substitutional Ti on an Al site near the amorphous Al2O3/amorphous InGa3Zn2O8 interface, at a depth of 0.0 Å in amorphous InGa3Zn2O8 from interface 1, 5-fold coordinated by O
functional: r²SCAN
remark: one site in one model; shallow levels aren't counted
stable charge across the gap of amorphous InGa3Zn2O8: 1 e

α-AlF3(01-12) (CN = 5 site), ligand transfer F* + BCl3 → Cl* + BFCl2, which hands Cl to a top Al atom (originally bonded to 5 F), 1.92 nm^2 surface supercell
functional: ωB97M-V//r2SCAN+rVV10
remark: not checked against measurements; the ligand ends on another atom
reaction energy (from the most strongly bound state found to the separated products): 1.21 eV

rock salt Al0.75Sc0.25N with As on 8.33% of the anion sites, fully relaxed Al36Sc12N44As4 supercell, one special quasi-random structure
functional: GGA-PBEsol
remark: the same calculation in r2SCAN+rVV10 missed its lab check
energy relative to the wurtzite phase: 221.1 meV per formula unit

ZnO (space group P63mc) doped with 1.2×10²¹ cm⁻³ P (2.78% of the Zn sublattice), periodic neutral dopants, r2SCAN lattice of the undoped material, dopant site symmetry m, SOC not included
functional: TASK on r2SCAN geometries
remark: not checked against measurements; another form is close in energy, and other methods may prefer it
calculated mean energy of the impurity band in the gap (above the valence band edge): 0.53 eV
calculated bottom of the impurity band in the gap (above the valence band edge): 0.36 eV
calculated top of the impurity band in the gap (above the valence band edge): 0.61 eV
filling of the impurity band in the gap: 100 %
share on P of the impurity band in the gap: 20 %
share on P's neighbors of the impurity band in the gap: 57 %